Calculated properties

gas-phase dissociative ionization e⁻ + Ru(EtCp)Me(CO)2 → RuMe(CO)2⁺ + EtCp + 2 e⁻ | B2GP-PLYP-D3(BJ)//ωB97X-D3(BJ) (remark: not checked against measurements) | reaction threshold energy from thermochemistry at 0 K 11.82 eV
amorphous form of InGaZnO4, O atom (neighbours Ga at 1.79 Å (which has 4 O), Ga at 1.79 Å (4 O); 2.96 Å from the defect) at an O vacancy holding one H (charge +1; as H on metal; the missing O was bonded to 1 Ga and 2 Zn; nearest metals Zn at 1.9 Å, Zn at 2.1 Å, Ga at 2.1 Å, Zn at 2.8 Å and In at 3.3 Å) | HSE06 on r2SCAN geometries (remark: such values missed their lab check; a learned potential made the glass; includes a lasting rearrangement of the glass; the sign means little, as η is near 1) | ¹⁷O quadrupolar coupling constant C_Q -4.54 MHz | η (EFG) 0.98
gaseous Si(OH)2, name: dihydroxosilicon | ωB97M-V without VV10//ωB97X-D3(BJ) (remark: not checked against measurements) | electronic contribution to the mean static polarizability 5.88 Å^3
stepped (000-1) surface of 4H-SiC (bilayer step height), all other surface sites capped by H, reaction SiCl3CH3(g) → SiCl2CH3* + Cl* (dissociative adsorption; SiCl2CH3 goes to the C atom and Cl to the Si atom) at an atom of a step's edge and the lower terrace's nearest (bare Si and bare C), in-plane supercell area 2.62 nm² | HSE06-D3(BJ)//r2SCAN+rVV10 (remark: not checked against measurements) | binding energy before reaction (negative if bound) -0.79 eV | E(product) − E(separated reactants) -1.56 eV
amorphous SiBCN with 8 at.% H (Si28B24N54C8H10 model), reaction B-C + H2O → B-OH + H-C of one molecule with one B-C bond, at one 1.64 Å bond picked for a low transition state and for a low product, with the attacked B bonded to 1 N and 2 C, and the leaving C to 2 B and 2 Si at angles of 91°, 117° and 121° to the bond | PBE0-D3(BJ) on r2SCAN+rVV10 geometries (remark: the same calculation in r2SCAN+rVV10 missed its lab check on reaction energies; the glass is a bond-switching model; this glass's gap and easiest reactions may be those of defects; the molecule splits at another bond first) | overall reaction energy from the free gas molecule and guest-free glass to the product (negative if downhill) -2.49 eV
the gas-phase ion-pair formation e⁻ + AsH(SiH3) → As(SiH3)⁺ (rearranged) + H⁻ + e⁻ | CCSD(T)//ωB97X-D3(BJ) (remark: not checked against measurements) | reaction threshold energy from thermochemistry at 0 K 10.54 eV
β-silicon nitride, complex formed by C replacing N and an interstitial O atom, charge +2, spin 1/2, on the N site with 3 Si at a mean 1.73 Å, about C1 symmetry, nucleus: Si with 3 N at 1.67 to 1.70 Å and 1 O at 1.78 Å, 2.62 Å from the atom with the most spin | PBEsol on HSE06 geometries (remark: the isotropic part lacks core polarization) | A_iso(²⁹Si) -33.8 MHz | ²⁹Si anisotropic HFCC A_aniso (A∥ = A_iso + 2A_aniso) -2.70 MHz
defect-pyrochlore-type BaCeO3, stress-free, space group Fd-3m | HSE06 on r2SCAN+rVV10 geometries (remark: not checked against measurements; the defect-pyrochlore cell's phonons weren't tested) | calculated band gap 1.9 eV
α-AlF3(11-20), reaction Al* + 3 F* + 2 H2(g) → Al vacancy + AlH2F(g) + 2 HF(g) at a top Al atom (originally bonded to 5 F), 1.39 nm² slab cell | HSE06-D3(BJ)//r2SCAN+rVV10 (remark: r2SCAN+rVV10 missed its lab check on which materials etch) | overall reaction energy per atom removed 7.02 eV
AB-type thermal ALD process (A = TiCl4, B = SiH4) for TiSi2 on Si-terminated TiSi2(111) in the C54 structure, doses: 10 Pa for 2 s then 100 Pa for 10 s, with 5 s purges | a mean-field microkinetic model on optB88-vdW//rev-vdW-DF2 (worse than guessing on published processes) (remark: this model missed its lab check; some by-products' volatility is assumed; saturation is unsure, as dense layers rebuild the surface; no growth of TiSi2; that may be false, as this functional puts deposition too far uphill) | net growth per cycle (GPC) of Si at 100 °C 0.00 atoms/nm² | net growth per cycle (GPC) of Ti at 100 °C 0.00 atoms/nm² | net growth per cycle (GPC) of Si at 200 °C 0.16 atoms/nm² | net growth per cycle (GPC) of Ti at 200 °C 0.081 atoms/nm²
gas-phase electron-impact dissociative ionization e + SiCl2(NH2)2 → SiCl2(NH2)⁺ + NH2 + 2e | ωB97M-V//ωB97X-D3(BJ) (remark: not checked against measurements) | reaction threshold energy from thermochemistry at 0 K 11.70 eV
Heusler LiIrGa2, r2SCAN-relaxed structure | PBEsol + Boltzmann transport with a constant relaxation time (remark: the same calculation in r2SCAN missed its lab check on Hall coefficients for a constant mean free path) | low-field Hall coefficient R_0 at T = 295 K 0.949 ×10⁻¹⁰ m³/C